According to r²SCAN, a neutral O vacancy (next to 2 Ir and 1 W) in IrWO5 in Amm2 (28-atom cell, from the pure elements) has a formation energy of 2.61 eV.
At the DFT-LDA level, the V(S)^0 defect in MoSSe in Pnma, no. 62 (24-atom supercell, referenced to the pure elements) (remark: doubtful: it includes the strain energy of another functional's geometry) shows a formation energy of 3.65 eV.
At the GGA-PBE level, the C(i)^0 defect in TiAg in P4/nmm, no. 129 (32-atom cell, Ag-rich growth conditions) (remark: doubtful: it includes the strain energy of another functional's geometry) shows a formation energy of 0.20 eV.
According to PET-OMAD-S (machine-learned potential), the V(Ge)^0 defect (site 1 of 6) in Sc5Ta5Ge6 in Pm, no. 6 (32-atom supercell, referenced to the pure elements) has a formation energy of 3.39 eV.
At the PET-OMat-S (machine-learned potential) level, the Sc(Al)^0 defect in ordered Sc0.75Al0.25N in Pmmm, no. 47 (in-plane biaxial strain of +0.75%, (100) orientation (pseudocubic {110}), 32-atom simulation cell, elemental phases as reference) shows a formation energy of -1.84 eV.
At the r²SCAN level, the Li(i)^0 defect in CuAl2-type chromium diantimonide (24-atom cell, Cr-rich growth conditions) (remark: doubtful: it includes the strain energy of another functional's geometry) shows a formation energy of 1.99 eV.
At the optB88-vdW level, a neutral Te vacancy (next to 3 Mo) in WMoTe4 in P-6m2 (24-atom cell, from the pure elements) (remark: doubtful: it includes the strain energy of another functional's geometry) shows a formation energy of 2.51 eV.
At the PET-OMat-S (machine-learned potential) level, the Cu(i)^0 defect in Ca6PBiCl6 in P4/mmm, no. 123 (28-atom supercell, referenced to the pure elements) shows a formation energy of 1.68 eV.